First-principles data

DFT (PBEsol) predicts that β-tridymite SiO2 (space group P63/mmc) (+2.4% biaxial strain in the (0001) plane, other dimensions held) has a mean NN distance of 1.633 Å, a distance from silicon to the closest atom in its first coordination shell of 1.626 Å and a longest Si–X distance (X = first-shell neighbor) of 1.639 Å.